First-principles data

## gaseous Ru(CO)(PH3), name: carbonyl(phosphine)ruthenium
ωB97X-D3(BJ) results
remark: a ground state's spin is unsure
ZPE: 0.954 eV
ω$_{min}$ (harmonic): 34 cm⁻¹
largest harmonic wavenumber: 2478 cm⁻¹